Simulation summary

Compound  Symmetry  System  Method  Electronic density of states near the Fermi level (within about 0.4 eV) [states/eV per atom]
monoclinic Pd₆CuAs  C2/m  gold dopant on a copper site, 1 in every 4 substituted  DFT-r2SCAN  0.725
tetragonal YZr₂Pt₉  P4/mmm  niobium dopant on a zirconium site, 1 in every 4 substituted  DFT-HSE06  0.172